DFT results

Calculations on the (111) surface of Tl3Ca (space group No. 221) (t_film = 5.5 Å) with LDA (remark: doubtful: it includes the strain energy of another functional's geometry) yield a surface energy σ of 0.54 J/m².

With PBEsol, we obtain for the (100) surface of PtCo2Fe (space group No. 119) (t_film = 3.6 Å) a surface energy σ of 2.62 J/m².

Calculations on the (11-20) surface of Zr2WVC4 (space group R3m) (4.7 Å film) with PET-OMAD-S (machine-learned potential) yield a surface energy σ of 3.26 J/m².

Calculations on the (010) surface of NiIrCr (space group No. 11) (t_film = 10.4 Å) with HSE06 (remark: doubtful: it includes the strain energy of another functional's geometry) yield a surface energy σ of 2.61 J/m².

Calculations on the (100) surface of Ti5Si (space group No. 65) (t_film = 7.8 Å) with vdW-DF-cx (remark: doubtful: it includes the strain energy of another functional's geometry) yield a surface energy σ of 2.14 J/m².

With HSE06, we obtain for the (0001) surface of Cu3YMg3 (space group No. 176) (t_film = 6.5 Å) (remark: doubtful: it includes the strain energy of another functional's geometry) a surface energy σ of 1.02 J/m².

Calculations on the (010) surface of Mg6SSe5 (space group No. 12) (t_film = 11.5 Å) with MACE-MPA-0 (machine-learned potential) yield a surface energy σ of 0.53 J/m².

Calculations on the (110) surface of Ga2Mg (space group No. 139) (t_film = 10.7 Å) with PBEsol+D3(BJ) (remark: doubtful: it includes the strain energy of another functional's geometry) yield a surface energy σ of 1.01 J/m².

Calculations on the (100) surface of Pd8SbSe2 (space group No. 12) (t_film = 20.9 Å) with HSE06 (remark: doubtful: it includes the strain energy of another functional's geometry) yield a surface energy σ of 0.49 J/m².

With PET-OMAD-S+D3(BJ) (machine-learned potential), we obtain for the (100) surface of ordered CdS0.5Te0.5 (space group No. 31) (t_film = 13.1 Å) a surface energy σ of 0.52 J/m².

With r2SCAN, we obtain for the (11-20) surface of ZnSnSbBi (space group No. 160) (t_film = 9.1 Å) a surface energy σ of 0.43 J/m².

Calculations on the (110) surface of AuRu2Y3 (space group No. 123) (t_film = 12.0 Å) with HISS (remark: doubtful: it includes the strain energy of another functional's geometry) yield a surface energy σ of 1.59 J/m².

With optB88-vdW, we obtain for the (100) surface of AlZn (space group No. 129) (t_film = 9.8 Å) (remark: doubtful: it includes the strain energy of another functional's geometry) a surface energy σ of 0.79 J/m².

Calculations on the (110) surface of Ti5Te4 (space group No. 87) (t_film = 14.3 Å) with HISS (remark: doubtful: it includes the strain energy of another functional's geometry) yield a surface energy σ of 0.36 J/m².

Calculations on the (010) surface of AgPdSr2 (space group No. 11) (t_film = 9.2 Å) with PBEsol yield a surface energy σ of 0.70 J/m².

Calculations on the (11-20) surface of Sn2SrAs2 (space group No. 166) (t_film = 6.3 Å) with PBEsol yield a surface energy σ of 0.59 J/m².

With HSE06, we obtain for the (10-10) surface of SnNiMn (space group No. 194) (t_film = 11.2 Å) (remark: doubtful: it includes the strain energy of another functional's geometry) a surface energy σ of 1.16 J/m².

Calculations on the (110) surface of AgMg3Ba4 (space group No. 123) (t_film = 14.8 Å) with MACE-MPA-0 (machine-learned potential) yield a surface energy σ of 0.34 J/m².

With GAM, we obtain for the (100) surface of BeHg2Te3 (space group Cmc21) (13.1 Å film) (remark: doubtful: it includes the strain energy of another functional's geometry) a surface energy σ of 0.07 J/m².

With PET-OMAD-S (machine-learned potential), we obtain for the (100) surface of LaPdZnGe2 (space group I-4m2) (8.4 Å film) a surface energy σ of 1.08 J/m².

With r2SCAN, we obtain for the (110) surface of Fe3Ti2Zr (space group No. 123) (t_film = 8.4 Å) (remark: doubtful) a surface energy σ of 1.95 J/m².

Calculations on the (101) surface of Zn2NiSc3 (space group No. 123) (t_film = 12.3 Å) with HSE06 (remark: doubtful: it includes the strain energy of another functional's geometry) yield a surface energy σ of 1.50 J/m².

Calculations on the (10-10) surface of In2ScN3 (space group No. 164) (t_film = 8.5 Å) with LDA (remark: doubtful: it includes the strain energy of another functional's geometry) yield a surface energy σ of 2.84 J/m².

Calculations on the (100) surface of WHfSi (space group No. 62) (t_film = 10.3 Å) with r2SCAN yield a surface energy σ of 3.36 J/m².

Calculations on the (101) surface of InPu (space group No. 123) (t_film = 10.5 Å) with BLYP (remark: doubtful: it includes the strain energy of another functional's geometry) yield a surface energy σ of 0.39 J/m².

With HSE03, we obtain for the (100) surface of Ta2MoSi2 (space group P4/mbm) (13.1 Å film) (remark: doubtful: it includes the strain energy of another functional's geometry) a surface energy σ of 2.57 J/m².

Calculations on the (100) surface of Pd8Al2Sb (space group C2/m) (13.2 Å film) with r²SCAN+SOC (remark: doubtful: it includes the strain energy of another functional's geometry) yield a surface energy σ of 1.64 J/m².

With PET-MAD-S 1.6+D3(BJ) (machine-learned potential), we obtain for the (101) surface of Rb2TeAt6 (space group I4/m) (20.2 Å film) a surface energy σ of 0.13 J/m².

Calculations on the (0001) surface of PtRh2 (space group No. 164) (t_film = 6.6 Å) with r2SCAN yield a surface energy σ of 2.51 J/m².

Calculations on the (100) surface of Ba2As (space group No. 139) (t_film = 4.9 Å) with PBEsol yield a surface energy σ of 0.28 J/m².

Calculations on the (100) surface of orthorhombic Pt3Si (t_film = 8.3 Å) with PET-OMat-S (machine-learned potential) yield a surface energy σ of 1.51 J/m².

With PBEsol, we obtain for the (10-11) surface of Ni6Ti7 (space group No. 166) (t_film = 4.1 Å) a surface energy σ of 2.55 J/m².